With DFT (LDA), we obtain for tin carbide (P6_3mc, No. 186) a density of 6.955 g/cm³, a mean distance to the nearest neighbour of 2.163 Å, a lattice constant a of 3.532 Å, a lattice constant c of 11.55 Å and a mean distance from the Sn site to its 4 nearest neighbours of 2.164 Å.
With DFT-PBE, we obtain for PdSnSe (P2_13, No. 198) a density of 7.781 g/cm³, a mean distance to the nearest neighbour of 2.635 Å, a lattice constant a of 6.379 Å and a mean distance from the Pd site to its 6 nearest neighbours of 2.649 Å.
With DFT-PBE, we obtain for Ga2In3P3As2 (Imm2, No. 44) a density of 4.779 g/cm³, a mean distance to the nearest neighbour of 2.484 Å, a lattice constant a of 4.136 Å, a lattice constant b of 20.86 Å, a lattice constant c of 5.854 Å and a mean distance from the In site to its 4 nearest neighbours of 2.605 Å.
With DFT-PBE, we obtain for HfMoN2 (P4/nmm, No. 129) a density of 11.51 g/cm³, a mean distance to the nearest neighbour of 2.195 Å, a lattice constant a of 3.103 Å, a lattice constant c of 9.069 Å and a mean distance from the Mo site to its 6 nearest neighbours of 2.218 Å.
With PBE+D3(BJ), we obtain for ordered In0.25Ga0.75Te (P3m1, No. 156) a density of 5.590 g/cm³, a mean distance to the nearest neighbour of 2.627 Å, a lattice constant a of 4.133 Å, a lattice constant c of 33.50 Å and a mean distance from the Te site to its 3 nearest neighbours of 2.726 Å.
With DFT-r2SCAN, we obtain for TaNbS5 (P2/m) a density of 4.081 g/cm³, a mean distance to the nearest neighbour of 2.333 Å, a lattice constant a of 4.963 Å, a lattice constant b of 9.435 Å, a lattice constant c of 7.939 Å and a β of the conventional cell of 108.1 °.
Calculations on Zn3N2O8 (P21/c) with DFT-PBEsol yield a density of 4.567 g/cm³, a mean distance to the nearest neighbour of 1.521 Å, a lattice constant a of 4.628 Å, a lattice constant b of 8.828 Å, a lattice constant c of 7.767 Å and a β of the conventional cell of 126.2 °.
Calculations on Li2MnMo3O8 (P63mc) with DFT-PBE yield a density of 5.287 g/cm³, a mean distance to the nearest neighbour of 1.947 Å, a lattice constant a of 5.811 Å, a lattice constant c of 10.41 Å and a mean distance from the Mo site to its 6 nearest neighbours of 2.051 Å.
With DFT-PBEsol, we obtain for Mg3CuO4 (Cm, No. 8) a density of 3.800 g/cm³, a mean distance to the nearest neighbour of 2.014 Å, a lattice constant a of 10.25 Å, a lattice constant b of 3.503 Å, a lattice constant c of 10.22 Å and a β of the conventional cell of 107.3 °.
When SiC (hexagonal, P63mc) is measured, the density is 3.2 g/cm³ (300 K). Calculations on silicon carbide (Pm, No. 6) with DFT-PBEsol yield a density of 3.167 g/cm³, a mean distance to the nearest neighbour of 1.721 Å, a lattice constant a of 5.060 Å, a lattice constant b of 2.841 Å, a lattice constant c of 5.982 Å and a β of the conventional cell of 102.0 °.
Calculations on ordered SnS0.25Se0.75 (Pm, No. 6) with rev-vdW-DF2 yield a density of 5.780 g/cm³, a mean distance to the nearest neighbour of 2.738 Å, a lattice constant a of 4.430 Å, a lattice constant b of 4.159 Å, a lattice constant c of 11.60 Å and a β of the conventional cell of 90.02 °.
Calculations on RhCo2Ni (P3m1) with DFT-PBE yield a density of 9.732 g/cm³, a mean distance to the nearest neighbour of 2.492 Å, a lattice constant a of 2.592 Å, a lattice constant c of 8.194 Å and a mean distance from the Rh site to its 12 nearest neighbours of 2.602 Å.